First-principles data

compound	symmetry	case	theory	remark	work function [eV]
Pd8Si2P	C2/m	(110) slab, 7.7 Å film	HSEsol	-	4.60
Mg5Rh6Te	Cmmm	(010) slab, 13.1 Å film	BEEF-vdW	-	4.33
Y2PdAs2	P63mc	(10-10) slab, 7.4 Å film	PBEsol	-	3.55
HgCd2	I4/mmm	(001) slab, 17.3 Å film	TASK	-	3.43
SrNiCu2	R3m	(11-20) slab, 6.2 Å film	AM05	-	2.99
Ta2Co2AlSb	I-42d	(110) slab, 10.2 Å film	PBEsol	-	4.39
CoPt2Pd	P4/mmm	(110) surface, 3.8 Å film	PBEsol	-	5.42
PtNi2Cu3	R-3m	(0001) slab, 6.3 Å film	r2SCAN	-	4.98
TiSe2	R-3m	two-dimensional crystal, 2 layers	optB88-vdW	doubtful	5.63
CaPd4P2	P42/mnm	(001) slab, 3.7 Å film	PBEsol	-	4.03
Ir2CoZn	-	film, in (100) orientation,, about 9 Å thick, with Ni for the outermost Co	optPBE-vdW	-	5.29
Ca2RhZn3	P63/mmc	(10-10) surface, 4.6 Å film	HSE06	-	2.47